AlIr in Pm-3m, No. 221, vacancy-assisted cadmium migration, occupying the Al lattice site, associated with a missing Al atom by PBEsol on r2SCAN geometries (remark: not checked against measurements) → impurity–vacancy binding energy (positive if attractive) -0.10 eV
Br-adsorbed Al(100) (θ = 3.1 Br/nm², initially adsorbate-free surface), reaction 1/2 Br2(g) → Br(surface), cell area 1.27 nm² by rev-vdW-DF2//r2SCAN+rVV10 (remark: r2SCAN+rVV10 missed its lab check; a rebuilt layer, which a real surface needn't reach) → average ΔE of reaction over the coverage range from zero to the present coverage -1.86 eV, mean differential reaction energy over the coverage step from 0.8 per nm² to this coverage -1.90 eV
gaseous MoCl5(hmds), name: (bis(trimethylsilyl)amido)pentachloromolybdenum by binary-encounter-Bethe (BEB) theory on G0W0 levels//ωB97X-D3(BJ) (remark: not checked against measurements) → total ionisation cross section σ_ion for 70 eV electrons 51.4 Å², total ionisation cross section σ_ion for 100 eV electrons 49.1 Å², total ionisation cross section σ_ion for 200 eV electrons 37.8 Å², total ionisation cross section σ_ion for 500 eV electrons 21.7 Å², total ionisation cross section σ_ion for 1000 eV electrons 13.0 Å²
amorphous In-Ga-Zn oxide (In:Ga:Zn = 4:1:1), O atom (neighbours Ga at 1.89 Å (which has 5 O), In at 2.27 Å (5 O), In at 2.28 Å (6 O), In at 2.34 Å (7 O)), defect-free, quenched sample 6, 1 eV broadening, energy scale calibrated to ZnO's measured peak by r2SCAN with a full core hole (remark: not checked against measurements; a learned potential made the glass) → σ_peak (O K-edge absorption, 1st of 2 peaks) 1.14 Mb, O K-edge XANES peak height (absolute cross section, 2nd of 2 peaks) 0.85 Mb
capacitor stack at 0 V (film: wurtzite Al0.67Sc0.33N (0001), both electrodes: Ru (0001)), 8 cation planes thick, ordered alloy with zigzag chains of the rarer cation, hcp Ru strained to fit the film, abrupt single-domain model, with 1/3 N added for each outermost cation at its top interface, at the bottom electrode by LDA on r2SCAN+rVV10 geometries (remark: the same calculation in r2SCAN+rVV10 missed its lab check; includes any change in the interface's bonding) → change in electron Schottky barrier height on polarization reversal (P away from minus toward the electrode) -0.27 eV
a-In–Ga–Zn–O with cation ratio In:Ga:Zn = 1:2:1, O atom (bonded to 1 In and 2 Ga; 2.71 Å from the defect) at an O vacancy (charge +2; the missing O was bonded to 1 In and 2 Ga; nearest metals Ga at 2.0 Å, In at 2.4 Å, Ga at 3.0 Å, Ga at 3.1 Å and Ga at 3.2 Å) by r²SCAN (remark: such values missed their lab check; a learned potential made the glass) → ¹⁷O quadrupole coupling constant (C_Q) 5.10 MHz, EFG tensor asymmetry 0.58
one Se atom on a free-standing graphene sheet with a 21.8° pentagon–heptagon tilt boundary by r2SCAN+rVV10 (remark: bonds of the sheet break open; the atom probably desorbs more easily than it passes) → ΔE_ZPE for permeation through the sheet, starting from the adsorption site 0.02 eV
clean bixbyite In2O3(111) surface, etch step *InCl2 + HCl(g) → *InCl2-Cl + H (on 1 O) (HCl splitting its H-Cl bond; once the site has reacted with 2 HCl), in-plane cell area of 1.78 nm² by RPBE//r2SCAN+rVV10 (remark: not checked against measurements; the reference surface relaxed to a lower form) → barrier height ΔE‡ above the adsorbed pre-reaction complex 0.17 eV, ΔETS vs. isolated reactants 0.01 eV